Crystal	Case	Theory	Remark	Log10 of the rate constant of the reaction from the adsorbed state in s⁻¹ (250 °C)
a-HfO<sub>2</sub> with an OH site density of 6.7 sites/nm²	reaction HfCl4 → HfCl3* + Cl* at a full inhibitor layer of 1,2,4-triazole (bound by triazole + OH* → C2H2N3* + H2O; 4.2 per nm²), lateral cell area 1.19 nm², under 10 Pa of gas	transition-state theory on HSE06-D3(BJ)//r2SCAN+rVV10	not checked against measurements; one patch of a glass that a learned potential made; with estimated vibrations	-10.2